Simulation summary

We ran HSE06 with spin-orbit coupling on Cu1 Se3 Th1 Tl1 (No. 63) and found that its difference between the direct and fundamental band gaps (HSE06+SOC) is 0.10 eV and its Eg(HSE06) − Eg(HSE06+SOC) is 0.05 eV.
When Bi1 Cs1 F6 Pb1 (No. 2) is calculated with HSE06 with spin-orbit coupling, the difference between the direct and fundamental band gaps (HSE06+SOC) is 0.05 eV and the Eg(HSE06) − Eg(HSE06+SOC) is 0.69 eV.
We ran HSE06 with spin-orbit coupling on I1 Mo1 S1 (No. 216) and found that its difference between the direct and fundamental band gaps (HSE06+SOC) is 0.18 eV and its Eg(HSE06) − Eg(HSE06+SOC) is 0.05 eV.
When Hg2 Mo1 Se2 (No. 160) is calculated with HSE06 with spin-orbit coupling, the difference between the direct and fundamental band gaps (HSE06+SOC) is 0.57 eV and the Eg(HSE06) − Eg(HSE06+SOC) is 0.15 eV.